{"compound": "NiFe", "space_group": "R-3m", "system": "(11-20) surface, 8.8 Å film", "method": "EAM (force field)", "surface energy per unit area [J/m^2]": 1.85}
{"compound": "Fe2Sc3InS8", "space_group": "No. 166", "method": "DFT (PBE)", "max. atomic spin moment m_s [μ_B]": 3.186, "ΔH_mix relative to FeIn2S4 (Fd-3m) and FeSc2S4 (Fd-3m) [meV per atom]": 13.87}
{"compound": "Ta3CN2(010) slab", "space_group": "No. 38", "system": "9.1 Å slab", "method": "rev-vdW-DF2", "remark": "doubtful: it includes the strain energy of another functional's geometry", "surface energy per unit area [J/m^2]": 3.62}
{"compound": "Hf2ZrSe3S3", "system": "2D slab", "method": "WC", "remark": "doubtful", "CBM depth below vacuum [eV]": 5.27}